DFT results

Ni₃AuBi₈ (space group R-3, no. 148)
functional: r²SCAN
imaginary part of the dielectric constant due to interband transitions at 3 eV: 15
imaginary part of the dielectric constant due to interband transitions at 5 eV: 5.5

Sc₅Mg₂Rh₂Pd (space group P4/mbm, no. 127)
functional: r²SCAN
imaginary part of the dielectric constant due to interband transitions at 3 eV: 10
imaginary part of the dielectric constant due to interband transitions at 5 eV: 9.3

Ca₂LaAlO (space group P4/mmm, no. 123)
functional: r²SCAN
imaginary part of the dielectric constant due to interband transitions at 3 eV: 8.5
imaginary part of the dielectric constant due to interband transitions at 5 eV: 4.7

Zr2CuAs (space group P21/m)
functional: r²SCAN
imaginary part of the dielectric constant due to interband transitions at 0.5 eV: 42
imaginary part of the dielectric constant due to interband transitions at 0.75 eV: 25
imaginary part of the dielectric constant due to interband transitions at 1 eV: 18
imaginary part of the dielectric constant due to interband transitions at 1.25 eV: 15
imaginary part of the dielectric constant due to interband transitions at 1.5 eV: 14
imaginary part of the dielectric constant due to interband transitions at 2 eV: 13